compound & space group & case & method & remark & result \\
\hline
diamond cubic Si & Fd$\bar{3}$m, cubic & Ag–H complex ($\mathrm{Ag_{Si}}$–$\mathrm{H_{i}}$), charge 0, spin 1, about C3v symmetry, nucleus: Si with 3 Si at 2.32 to 2.33 Å and 1 Ag at 2.44 Å, with the most spin, mean of 3 alike & PBEsol on HSE06 geometries & not fully relaxed & N↑ − N↓ in the atom's Voronoi cell 0.231 electrons \\
lattice diffusion of O in Al & - & - & DFT (PBEsol) & the same calculation in r2SCAN missed its lab check & excess energy of O on a substitutional site over the most favorable O configuration there 0.69 eV; energy of the O interstitial relative to the lowest-energy O configuration there 0.00 eV \\
the reaction Al(CH3CH(CH2)CH3)3* → Al(CH3CH(CH2)CH3)2* + CH3CH(CH2)CH3* on Al/Ni-terminated NiAl(110) precovered with 3.0 (EtCp) per nm² & - & 1.64 nm² cell & rev-vdW-DF2 & this method missed its lab check on clean surfaces' barriers; only an estimate, as no saddle converged & activation energy from the adsorbed reactant 2.81 eV; apparent activation barrier, referenced to the gas-phase reactant 1.94 eV \\
alpha-GaN & - & Cd–vacancy complex (CdGa–VGa), μ$_{tot}$(q = -1) = 3 μB, μ$_{tot}$(q = -2) = 2 μB & HSE06 hybrid DFT & the spin is unsure; the pair isn't bound at some charges; the carrier changes its orbital on the way; such barriers missed their lab check, and real ones can be far lower & activation barrier for capture of an electron at charge -1, Marcus model 0.47 eV; E$_{b}$ (Marcus), hole capture, q = -2 0.70 eV \\
amorphous In-Ga-Zn oxide (In:Ga:Zn = 4:1:1) & - & In atom (with a share of the trapped electrons; neighbours O at 2.09, 2.14, 2.15 and 2.20 Å; nearest metal In at 2.77 Å; 5.42 Å from the defect) at interstitial H (charge -1; as a hydroxyl; nearest metals Ga at 2.5 Å, Ga at 2.5 Å, In at 2.6 Å, In at 2.7 Å and In at 2.8 Å) & r2SCAN ΔSCF & not checked against measurements; a learned potential made the glass; the structure isn't a minimum in HSE06; metals trap two of the electrons, and in HSE06 such forms are almost never as stable as charge +1; without the cell's charged background, about 0.2 eV higher per unit of positive charge & In 3d core-level binding energy shift relative to the In average in the defect-free film -0.24 eV \\
homogeneous gas reaction in which Ru(CH$_{2}$CHCH$_{2}$)$_{2}$ oxidatively adds HI to afford RuH(CH$_{2}$CHCH$_{2}$)$_{2}$I & - & - & PW6B95-D3(BJ)//ωB97X-D3(BJ) & the same calculation in ωB97M-V missed its lab check on transition metals' reaction enthalpies; a species has a lower, rearranged form & ΔH$_{rxn}$ at 298 K -164.0 kJ/mol \\
beta-Si$_{3}$N$_{4}$ (0001) (clean surface) & - & O atom (in C4H10AlO; bonded to C and Al, and to Si of the surface) of the adsorbed product of the step AlMe2(OiPr) → AlMe(OiPr)* + Me*, surface concentration Γ = 0.67 nm⁻² & r2SCAN+rVV10 & the surface is metastable, as it has a lower form; the product may have lower forms & bond length d(O-C) 1.49 angstrom; bond length d(O-Al) 1.91 angstrom; interatomic distance of the O-Si bond (adsorbate to substrate) 1.70 angstrom; height above the topmost non-hydrogen atom of the adsorbate-free surface 1.1 angstrom \\
C-doped Pca2₁ Hf$_{0.5}$Zr$_{0.5}$O$_{2}$ with C substituting on 1.56% of the anion sublattice and compensating O vacancies on 1.56% of O sites & - & zero stress, one Hf$_{16}$Zr$_{16}$CO$_{62}$ SQS supercell, coherent switching path through the t-phase & r2SCAN+rVV10 & - & V$_{TS}$ per cation 33.59 Å3; calculated E$_{gap}$ (at the transition state) 3.2 eV \\